Simulation summary

Task: estimate the r2SCAN result for NbCr2 on 4H-SiC(0001).
Answer: interface energy 1.85 J/m^2

Q: What does r2SCAN give for ZrPt3 on ZnO(0001)?
A: The interface energy is -0.06 J/m^2.

Task: estimate the r2SCAN result for the interface between RhSi and Si(111), with W segregated at the interface.
Answer: interface energy 1.09 J/m^2

Task: estimate the r2SCAN result for ReO3 on CdSe(0001).
Answer: interface energy 0.16 J/m^2

Task: estimate the r2SCAN result for the interface between Ti and CdS(10-10).
Answer: interface energy -1.74 J/m^2

Task: estimate the r2SCAN result for the interface between ZrRu and α-Ga2O3(0001).
Answer: interface energy -1.18 J/m^2

Q: What does r2SCAN give for LuSi on Ge(111)?
A: The interface energy is 0.52 J/m^2.

Task: estimate the r2SCAN result for TiZn3 on Ge(001).
Answer: interface energy 0.65 J/m^2

Q: What does r2SCAN give for the interface between NbIr3 and InAlAs2(001)?
A: The interface energy is 1.23 J/m^2.

Q: What does r2SCAN give for the interface between Hf and 3C-SiC(110)?
A: The interface energy is 0.54 J/m^2.

Q: What does r2SCAN give for the interface between Ru2Si and Si(111), with Pt segregated at the interface?
A: The interface energy is -0.19 J/m^2.

Q: What does r2SCAN give for the interface between Ti3AlC2 and 4H-SiC(000-1)?
A: The interface energy is -1.77 J/m^2.

Task: estimate the r2SCAN result for the interface between PdPb2 and c-BN(001).
Answer: interface energy 4.92 J/m^2

Q: What does r2SCAN give for the interface between ScAu and α-Ga2O3(0001)?
A: The interface energy is -5.50 J/m^2.

Task: estimate the r2SCAN result for the interface between Cr3Ge and GaSb(001).
Answer: interface energy 1.60 J/m^2

Task: estimate the r2SCAN result for the interface between Ir and diamond(001).
Answer: interface energy 4.38 J/m^2

Task: estimate the r2SCAN result for the interface between ZrMo2 and AlN(000-1).
Answer: interface energy 1.65 J/m^2

Q: What does r2SCAN give for the interface between AuCu and ZnO(000-1)?
A: The interface energy is 0.90 J/m^2.

Task: estimate the r2SCAN result for the interface between Pt3Ga and 4H-SiC(0001).
Answer: interface energy 0.33 J/m^2

Q: What does r2SCAN give for the interface between TiRh3 and AlN(10-10)?
A: The interface energy is 2.06 J/m^2.

Q: What does r2SCAN give for the interface between α-FeSi2 and Si(001), with Mg segregated at the interface?
A: The interface energy is 1.03 J/m^2.

Task: estimate the r2SCAN result for the interface between Ta5Si3 and 4H-SiC(0001).
Answer: interface energy 2.68 J/m^2

Q: What does r2SCAN give for the interface between CaSi and Si(001), with Zn segregated at the interface?
A: The interface energy is 0.53 J/m^2.

Task: estimate the r2SCAN result for Ho on ZnTe(001).
Answer: interface energy -1.76 J/m^2